First-principles data

Formula	Symmetry	Method	Remark	Onset of direct absorption at 1 per μm [eV]	Theoretical onset above band gap [eV]	Onset of direct absorption at 10 per μm [eV]	Direct absorption at 589 nm [per μm]	Efficiency of an ideal solar cell 0.5 μm thick by direct absorption [%]
PrLuO3	Pnma	r2SCAN shifted to the HSE06 gap	4f levels left out	6.27	0.10	6.53	0.00	0.0
C10H17NO3S	P-1, no. 2	r2SCAN+rVV10 shifted to the HSE06 gap	-	5.16	0.00	5.19	0.00	0.0